Formula	Symmetry	Case	Functional	Remark	Result
AgBi₃O₄Br₂	Amm2	-	GGA-PBEsol	-	frequency of the lowest Γ-point optical mode (negative values denote imaginary frequencies) 45.11 cm⁻¹
Fe₄CoB₂Si	Fmmm	B-site P, substituted fraction x = 1/8	GGA-PBEsol	doubtful: it relaxed to a cell whose proportions differ from the given one's by over 8%	density of states N(E) averaged over approximately EF ± 0.4 eV 0.994 states/eV per atom; spin polarization near the Fermi level -34.70 %; net spin magnetic moment per cell 22.97 Bohr magnetons; max. atomic spin moment ms 1.518 Bohr magnetons
Sc8PdCu2	C2/m	-	GGA-PBEsol	-	volume per atom 20 Å³/atom
Zr₅FePt₂	Pbam	(010) surface, 10.3 Å thin film	r²SCAN	-	density of states N(E) averaged over approximately EF ± 0.2 eV 0.868 states/eV per atom
TlF (thallium monofluoride)	-	(010)-cut slab, roughly 9 Å in thickness, outermost Tl sites occupied by K	HSE	-	IP 5.4 eV
LaLuO₃ (lanthanum lutetium oxide)	P3m1	(112̄0) surface, 5.6 Å thin film	r²SCAN	-	IP 4.1 eV
PdHgRh₂O₆	Cmmm	O-site As (2-fold site), substituted fraction x = 1/18	r2SCAN+D3(BJ)	-	density of states N(E) averaged over approximately EF ± 0.4 eV 0.621 states/eV per atom
ordered Cd₀.₃₇₅Zn₀.₆₂₅Se	Pmm2	neutral Zn vacancy (site 1 of 5), 32-atom supercell, referenced to the pure elements	r2SCAN+D4	-	defect formation energy 3.8 eV
LaPdGaAl	R3m	(112̄0) surface, 8.5 Å thin film	GGA-PBEsol	-	density of states N(E) averaged over approximately EF ± 0.2 eV 0.831 states/eV per atom
Mn₄OsSi	P2/m	-	r2SCAN+rVV10	-	calculated bandgap 0.0 eV
Ga2AlN3	C2221	(110) surface, 12.7 Å film	r²SCAN	-	IP 5.9 eV
CaLa₂CSn	P4/mmm	neutral N interstitial defect, 30-atom supercell, referenced to the pure elements	GGA-PBEsol	-	defect formation energy -0.6 eV
Fe6Co5Ni	P-3m1	(10-10) surface, 10.3 Å film	GGA-PBEsol	-	surface energy per unit area 2.8 J m⁻²
HfCuGe₂	P4/nmm	(101) surface, 3.5 Å thin film	LDA	-	density of states N(E) averaged over approximately EF ± 0.2 eV 0.583 states/eV per atom
Fe5Co6Ge	Immm	neutral Co vacancy (next to 7 Fe and 1 Ge), 24-atom cell, from the pure elements	GGA-PBEsol	-	defect formation energy 1.3 eV
Mg₂RuIn	Cmcm	-	GGA-PBEsol	-	volume per atom 19 Å³/atom